Simulation summary

We ran r2SCAN on B2 Fe1 Nb1 (Pnma) and found that its electronic DOS at the Fermi energy is 0.21 per eV per atom.
When I6 Na1 Rb2 Sc1 (Fm-3m) is calculated with r2SCAN+rVV10, the shortest Sc–I distance is 2.86 angstrom, the shortest Na–I distance is 3.05 angstrom and the shortest Rb–I distance is 4.18 angstrom.
When Ag1 Ga3 (Pmm2) is calculated with r2SCAN, the enthalpy of formation is 0.1 eV/atom.
We ran r2SCAN+U on Co1 F9 Pd2 (C2) and found that its mean atoms-in-molecules (AIM) charge on Co is 1.66 e, its mean atoms-in-molecules (AIM) charge on Pd is 1.77 e and its mean atoms-in-molecules (AIM) charge on F is -0.58 e.
When Ba3 O24 P6 V4 (P21) is calculated with r2SCAN+U shifted to the HSE06 gap, the refractive index at 15° from [001] at a wavelength of 589 nm is 1.75, the real part of the refractive index for E ∥ b at 589 nm is 1.76 and the real part of the refractive index at 589 nm with the electric field 15° off the a axis is 1.78.
We ran r2SCAN on As1 C2 P1 Ti4 (P-6m2) and found that its enthalpy of formation is -1.1 eV/atom.
When Fe1 Mn1 (P4/nmm) is calculated with r2SCAN, the average atomic basin volume of manganese from Bader analysis is 13.2 Å^3 and the average atomic basin volume of iron from Bader analysis is 13.1 Å^3.
We ran r2SCAN on Eu1 O12 Sr3 Zr4 (Pm) and found that its net magnetization is 0.29 T.